First-principles data

Al3Ga4P7 (I-4m2, No. 119) was studied in PET-OMat-S (machine-learned potential), where its elastic stiffness constant C44 equals 61.86 GPa, its Poisson's ratio (Voigt–Reuss–Hill average) equals 0.241 and its Vickers hardness (empirical model) equals 7.350 GPa.

A neutral C vacancy in LiBC2O4F2 (Cmcm) (40-atom cell, from the pure elements) was studied in DFT-HSE06, where its defect formation energy equals 2.5 eV.

Within DFT-PBEsol, the Pb_In defect in InRu2Y3 (P4/mmm, No. 123) (1 in 4) is found to have a substitution energy of 0.0 eV.

Within DFT-r2SCAN, the Mo_i (q = 0) defect in Mo2NbReS8 (Pmm2, No. 25) (24-atom cell, from the pure elements) (remark: doubtful: it includes the strain energy of another functional's geometry) is found to have a defect formation energy of 0.5 eV.

Within vdW-DF2, Cs2F4V (I4/mmm, No. 139) (remark: not the ground state) is found to have a calculated E_gap of 1.0 eV.

Within r2SCAN+rVV10, the (001) face of BiO6Pb2Ru (P21/c, No. 14) (12.5 Å film) (remark: not the ground state) is found to have a maximum local spin moment of 1.645 μ_B.

Within DFT-r2SCAN, CoMo3Ni2Si3 (Imm2, No. 44) is found to have a density of states N(E) averaged over approximately EF ± 0.2 eV of 0.795 states/eV per atom.

Within HSE03, P2Rh2SSe (P21, No. 4) is found to have a calculated E_gap of 1.8 eV.

Within BEEF-vdW, alpha′-Ag3In (Pm-3m, No. 221) (remark: doubtful) is found to have a density of states N(E) averaged over approximately EF ± 0.4 eV of 0.357 states/eV per atom.

Bi2AsS (R-3m) was studied in PET-OMat-S (machine-learned potential), where its elastic stiffness constant C44 equals 29.38 GPa, its Poisson's ratio (Voigt–Reuss–Hill average) equals 0.381, its longitudinal wave speed cL in a polycrystal equals 3.107 km s⁻¹, its transverse acoustic velocity vT in polycrystalline form equals 1.363 km s⁻¹ and its Debye temperature ΘD from the average sound velocity equals 153.0 K.

Within DFT-PBEsol, the (11-20) surface of MgLa2VO6 (R-3) (8.3 Å film) (remark: doubtful: the result may have an error that comes from the set-up or the analysis) is found to have a maximum local spin moment of 1.001 μ_B.

Within DD-RSH-CAM, Si-site vanadium in sinoite (N2OSi2) (1 in 16) is found to have a calculated ε(lowest unoccupied) − ε(highest occupied) of 5.941 eV, a net spin magnetic moment per cell of 1 μ_B and a maximum local spin moment of 1.021 μ_B.

When BaO3Sn (Pm-3m) is measured, the ionisation energy is 7.01 eV. The (11-20) face of BaO3Sn (R-3, No. 148) (11.4 Å film) was studied in HSE12, where its VBM depth below vacuum equals 6.8 eV.

The (100) face of CGe3Sn2 (Imm2, No. 44) (5.8 Å film) was studied in DFT-PBEsol, where its density of states N(E) averaged over approximately EF ± 0.2 eV equals 0.361 states/eV per atom.

Within DFT-HSE06, the (110) face of NbTaW2 (Fm-3m, No. 225) (9.1 Å film) is found to have a calculated E_gap of 0.0 eV.

Within DFT-PBEsol, the Mo_Nb defect in NbSc2Zn (P4/mmm, No. 123) (1 in 8) (remark: doubtful: the average over energy may be far from the value at the Fermi level itself, and can even change the other way) is found to have a density of states N(E) averaged over approximately EF ± 0.4 eV of 0.937 states/eV per atom.

Within DFT-r2SCAN, the (100) face of Cu2Ge2Pr (I4/mmm, No. 139) (4.1 Å film) is found to have a density of states N(E) averaged over approximately EF ± 0.2 eV of 0.894 states/eV per atom, a spin polarisation of the electronic states near the Fermi level of 49.87 % and a maximum local spin moment of 2.336 μ_B.

1T-PdSe2 was studied in DFT (LDA), where its density of states N(E) averaged over approximately EF ± 0.2 eV equals 0.411 states/eV per atom and its Fermi velocity averaged over the Fermi surface equals 5.568 10⁵ m/s.

Ti2Ir (I4/mmm) was studied in DFT-r2SCAN, where its lattice parameter a equals 3.066 Å, its lattice parameter c equals 9.763 Å, its crystallographic density Dx equals 10.42 g/cm³, its avg. NN distance rNN equals 2.684 Å and its minimum distance between any two atoms equals 2.684 Å.

The (001) face of CaLaSe2 (I41/amd, No. 141) (17.8 Å film) was studied in DFT-PBEsol (remark: doubtful: the k-mesh, or the interpolation on it, may be too coarse), where its density of states N(E) averaged over approximately EF ± 0.2 eV equals 0.343 states/eV per atom.

The (110) surface of Pd3Cu2 (P4/mmm) (7.7 Å film) was studied in DFT-r2SCAN (remark: doubtful), where its density of states N(E) averaged over approximately EF ± 0.2 eV equals 0.993 states/eV per atom.

A neutral Rh vacancy in Mg2NbRh4In (P4/mmm) (32-atom cell, from the pure elements) was studied in DFT-HSE06 (remark: doubtful: it includes the strain energy of another functional's geometry), where its defect formation energy equals 2.5 eV.

Within DFT-r2SCAN, the (010) face of As2Ga3P (Cc, No. 9) (17.8 Å film) is found to have a surface energy σ of 0.8 J m-2.

Within HISS, a (311) film of IrSn2 (about 8 Å thick, with Pb for the outermost Sn) is found to have a density of states N(E) averaged over approximately EF ± 0.2 eV of 0.481 states/eV per atom.